DFT results

Within PBEsol+U, the Cl_O defect (4-fold site) in sodium uranate(V) (NaUO₃) (space group Pnma) (1/24 substitution) is found to have a net spin moment of the cell of 9 μB and a largest spin moment on one atom of 1.206 μB.
Within SCAN, the Li_Mg defect (4-fold site) in Mg₆YAg₄ (space group P-6m2) (1/18 substitution) is found to have a density of states within about 0.4 eV of the Fermi level of 0.402 states/eV per atom.
Y₃IrAu₂In₃ (space group P-62m) was studied in vdW-DF-C09, where its density of states within about 0.2 eV of the Fermi level equals 0.699 states/eV per atom.
A neutral Cd vacancy (site 1 of 3) in Cd3ZnS2Te2 (space group Pm) (32-atom cell) was studied in optPBE-vdW, where its calculated widest gap near the Fermi level equals 0.855 eV and its calculated gap between filled and empty levels equals 0.000 eV.